Simulation summary

* Zr$_3$Zn (I4/mmm, No. 139): DFT (r2SCAN) formation energy -0.13 eV/atom
* RbKNaRhH$_6$ (P3m1, No. 156): DFT (PBEsol) average volume per atom 16.9 Å3/atom
* YSeCl (F-43m): GW (G0W0 from PBE) calculated lowest direct bandgap 3.731 eV, median photon energy of the optical transitions 6.943 eV
* Na$_2$Mg$_2$PSb (P4mm, No. 99): DFT (PBEsol) average volume per atom 24.0 Å3/atom
* Ti$_3$NiN (Cmcm, No. 63): optB88-vdW electronic density of states near the Fermi level (within about 0.2 eV) 0.637 states/eV per atom
* BeAu2SiTe4 (I-4, No. 82), in the unit cell of BeAg2SiTe4: revPBE0 calculated lowest direct bandgap 1.500 eV
* beta-beryllia, (110) biaxial strain, ε = +1.5%: optPBE-vdW calculated VBM–CBM gap 6.97 eV; vs measured: unstrained BeO (bromellite, P63mc): band gap 10.2 eV
* MgAg$_2$GeS$_4$ (I-4, No. 82): r2SCAN+D3(BJ)-ATM average volume per atom 22.1 Å3/atom
* Sn$_7$STe$_6$ (R-3m, No. 166): DFT (PBEsol) Hill shear modulus 29.37 GPa, E$_{VRH}$ 73.32 GPa, c$_{11}$ 86.17 GPa, c$_{12}$ 23.13 GPa, c$_{13}$ 37.35 GPa, c$_{33}$ 68.73 GPa
* H2SeCl (P1): rVV10 calculated VBM–CBM gap 2.44 eV
* Sb$_4$AlNAs$_4$ (I-4, No. 82), +1% uniaxial strain parallel to [110]: rSCAN electronic density of states near the Fermi level (within about 0.2 eV) 0.075 states/eV per atom
* Ti4Te3Se (C2): DFT (r2SCAN) calculated VBM–CBM gap 0.00 eV
* AuPbBi (P3m1, No. 156): hybrid DFT (HSE06) (remark: doubtful: it relaxed to a cell whose proportions differ from the given one's by over 8%) average volume per atom 29.9 Å3/atom
* potassium lanthanum sulfide (KLaS$_2$) (R-3m, No. 166), +3% uniaxial strain parallel to [1-100]: PBEsol+D3 lowest ω$_{opt}$(Γ) (< 0 if imaginary) 95.21 1/cm
* Pb$_2$MgSSe$_2$ (Imm2, No. 44), -0.75% uniaxial strain parallel to [100]: DFT (r2SCAN) first-shell S bond distance (max.) 3.100 Å, average transverse strain 0.207 %
* rhombohedral lanthanum orthoferrite, uniaxial [0001] strain of -3%, laterally clamped: DFT-LDA magnetic moment per atom 0.75 μB per atom; vs measured: unstrained LaFeO3 (orthorhombic perovskite, Pnma): saturation moment per atom 0.0088 μB (single crystal, in a saturating field, weak ferromagnetic moment of canted antiferromagnet)